According to r²SCAN, an O vacancy with one H 3.5 Å away (charge 0; as H on metal; the missing O was bonded to 1 In, 1 Ga and 2 Zn; the metals nearest to the vacant site are In at 1.7 Å, In at 2.2 Å, In at 2.3 Å, Zn at 2.9 Å and Ga at 3.4 Å) in amorphous oxide with a metal composition of In:Ga:Zn = 4:2:3 (remark: not checked against measurements; a learned potential made the glass; this form is never the stable one in HSE06) has an overall ESR hyperfine broadening from In, Ga and H nuclei (standard deviation σ) of 238.7 mT, a square root of the second central moment of the full EPR spectrum due to In, Ga and H hyperfine interactions without the nucleus contributing most of 58.2 mT and an unpaired-spin participation ratio relative to the cell size (about 170 atoms) of 0.063.
At the LAK on r2SCAN geometries level, an O vacancy holding one H (charge 0; as H on metal; the missing O was bonded to 2 Ga and 1 Zn; nearest metals Ga at 1.7 Å, Ga at 1.9 Å, Zn at 2.6 Å, Ga at 3.0 Å and Ga at 3.2 Å) in amorphous oxide with a metal composition of In:Ga:Zn = 1:2:1 (remark: not checked against measurements; a learned potential made the glass; it may ionize in a larger cell; this form is never the stable one in HSE06) shows an overall ESR hyperfine broadening from In, Ga and H nuclei (standard deviation σ) of 151.3 mT, a square root of the second central moment of the full EPR spectrum due to In, Ga and H hyperfine interactions without the nucleus contributing most of 29.6 mT and an unpaired-spin participation ratio relative to the cell size (about 170 atoms) of 0.033.
At the LAK on r2SCAN geometries level, an O vacancy holding one H (charge 0; as H on metal; the missing O was bonded to 1 In, 1 Ga and 1 Zn; nearest metals Ga at 2.0 Å, In at 2.1 Å, Zn at 2.5 Å, Zn at 3.3 Å and Zn at 3.7 Å) in amorphous oxide with a metal composition of In:Ga:Zn = 5:1:6 (remark: not checked against measurements; a learned potential made the glass; it may ionize in a larger cell; this form is never the stable one in HSE06) shows an overall ESR hyperfine broadening from In, Ga and H nuclei (standard deviation σ) of 559.8 mT, a square root of the second central moment of the full EPR spectrum due to In, Ga and H hyperfine interactions without the nucleus contributing most of 10.7 mT and an unpaired-spin participation ratio relative to the cell size (about 160 atoms) of 0.036.
At the HSE06 on r2SCAN geometries level, an O vacancy (charge +1; the missing O was bonded to 3 Ga; nearest metals Ga at 1.9 Å, Ga at 2.0 Å, Ga at 2.4 Å, Ga at 2.9 Å and In at 3.7 Å) in amorphous In-Ga oxide (In:Ga = 1:5) (remark: not checked against measurements; a learned potential made the glass; this form is never the stable one in HSE06) shows an overall ESR hyperfine broadening from In, Ga and H nuclei (standard deviation σ) of 56.5 mT, a square root of the second central moment of the full EPR spectrum due to In, Ga and H hyperfine interactions without the nucleus contributing most of 25.4 mT and an unpaired-spin participation ratio relative to the cell size (about 180 atoms) of 0.041.
According to HSE06 on r2SCAN geometries, an O vacancy holding one H (charge 0; with one electron trapped on metals) in a-GaZnO (Ga:Zn = 2:1) (remark: not checked against measurements; a learned potential made the glass; such forms are almost never the stable ones; some sites may ionize in a larger cell; some sites aren't minima in HSE06) has an average overall EPR linewidth (standard deviation) from In, Ga and H hyperfine interactions for 26 sites of 106.0 mT, a standard deviation σ of the entire electron paramagnetic resonance spectrum due to indium, gallium and hydrogen hyperfine splittings, smallest of 26 sites of 46.2 mT, a total In, Ga and H hyperfine broadening of the ESR signal (1σ), highest of 26 sites of 169.3 mT and a SD (1σ) of the rms width of the whole EPR hyperfine pattern (In, Ga and H nuclei, 26 sites) of 35.2 mT.